ScHf₃N (021) (space group Pmn2₁) by r2SCAN meta-GGA → specific surface energy 1.9 J/m2
Cd₂SbI (space group Pna2₁) by r2SCAN+rVV10 → crystallographic density Dx 5.32 g/cc, cohesive energy Ec 2.00 eV atom⁻¹
RbVTeO₆ (space group Ima2) by r2SCAN+U → formation enthalpy -1.9 eV atom⁻¹
ScGa₂ (space group Imma) by r2SCAN meta-GGA → crystallographic density Dx 5.77 g/cc, signed distance to the hull of all other phases (positive above) -18 meV/atom, cohesive energy Ec 3.86 eV atom⁻¹, Fermi-level density of states 0.51 per eV per atom
Mo2Re (space group P-3m1) by r2SCAN meta-GGA → crystallographic density Dx 13.65 g/cc, signed distance to the hull of all other phases (positive above) 42 meV/atom, cohesive energy Ec 6.18 eV atom⁻¹, Fermi-level density of states 0.83 per eV per atom
CaGa3AlThN6 (space group P1) by GGA-PBEsol → optical dielectric constant 6.31, frequency of the softest optical mode at the Brillouin-zone center 101 cm^-1, highest phonon frequency at Γ with the non-analytical term correction 778 cm^-1, mean infrared-active phonon frequency 178 cm^-1
ZnGa₂GeN₄ (space group I-42m), temperature: 300 by Boltzmann equation in PET-MAD, on a structure that the potential relaxed and DFT didn't → proportion of lattice thermal conductivity due to interband phonon tunnelling at 300 K (Boltzmann transport, machine-learned interatomic potential) 0.32 %, relative contribution of four-phonon processes to the scattering of heat-carrying modes at 300 K, from the Boltzmann transport equation with a machine-learned potential 3.6 %, phonon mean free path at 50% cumulative lattice thermal conductivity at 300 K (BTE, machine-learning potential) 329.2 nm, lattice thermal conductivity along the a axis at 300 K from the Boltzmann transport equation with a machine learning interatomic potential 90.11 W/(m K), MLIP-based phonon thermal conductivity in the b direction at 300 K from Boltzmann transport theory 90.11 W/(m K), c-axis lattice thermal conductivity at 300 K from the Boltzmann transport equation with a machine-learned potential 92.06 W/(m K)
In₂PTe (space group P-3m1) by r2SCAN+rVV10 → net spin moment 0.0 Bohr magnetons per atom
Tb₄FeCr₃O₁₂ (1-12) (space group P-1) by r2SCAN+rVV10 (remark: 4f levels left out) → IP 5.2 eV
Zr2GaC (space group P63/mmc) by r2SCAN meta-GGA → volume 17 Å³/atom
Ir3Te4 (space group R-3m) by rev-vdW-DF2 → net spin moment 0.0 Bohr magnetons per atom
LiPdSb (space group P6₃/mmc) by r2SCAN meta-GGA → formation enthalpy -0.6 eV atom⁻¹
Ag₄Cd₄Ga₃AlTe₆Se₆ (space group P1), gap: HSE06 by Meep, on r2SCAN with the gap of HSE06 → mask-induced best-focus difference between two pitches 5.7 nm, dense-line contrast of the mask 96.7 %
AlSi₄C₄N (space group R3m) by r2SCAN+rVV10, without spin-orbit coupling, averaged at 300 K, over all directions → average effective mass of holes 1.28 m₀
Sr2Ti3O8 (space group Cmm2) by r2SCAN meta-GGA (remark: without LO-TO splitting) → maximum zone-center phonon frequency (no LO-TO splitting) 780 cm^-1
Tl₃BiF₆ (space group P2₁/c) by r2SCAN meta-GGA → crystallographic density Dx 7.37 g/cc, signed distance to the hull of all other phases (positive above) 43 meV/atom, cohesive energy Ec 3.53 eV atom⁻¹